Simulation summary

crystal	symmetry	system	functional	remark	result
Fe$_2$Sc$_2$Ta	Cmmm, #65	-	AM05	-	density of states within about 0.2 eV of the Fermi level 0.676 states/eV per atom
Fe2Pt3Mn2	C2/m	-	HSE06 hybrid DFT	not the ground state	density of states within about 0.2 eV of the Fermi level 0.310 states/eV per atom; spin polarisation near the Fermi level -28.56 %; largest spin moment on one atom 4.319 μB
PdSi$_2$	Pnnm, #58	-	GGA-PBEsol	-	density of states within about 0.2 eV of the Fermi level 0.300 states/eV per atom; shear modulus (Hill average) 54.57 GPa; Young's modulus (Hill average) 145.6 GPa; energy relative to the C2/m structure -40.69 meV/atom; Poisson's ratio (Hill average) 0.334; longitudinal speed of sound in a polycrystal 6.149 km/s
AgCuBi	I4/mmm	-1.2% uniaxial strain along [100]	TPSS	-	density of states within about 0.2 eV of the Fermi level 0.426 states/eV per atom